Simulation summary

Within DFT (r2SCAN), Bi1 Rh1 S2 (#166) is found to have an electronic density of states near the Fermi level (within about 0.4 eV) of 0.190 states/eV per atom.
Within DFT (PBEsol), Ir1 Mn1 Ta1 Ti1 (#216) (remark: doubtful) is found to have a magnetization M of 0.0 μB/atom.
In3GaAs2Sb2 (Amm2) was studied in hybrid DFT (HSE06), where its E_form equals -0.3 eV atom⁻¹.
Within hybrid DFT (HSE06), a (0001) slab of rhombohedral Ni3Se2 (19.0 Å film) (remark: doubtful: it includes the strain energy of another functional's geometry) is found to have a surface energy γ of 1.3 J m⁻².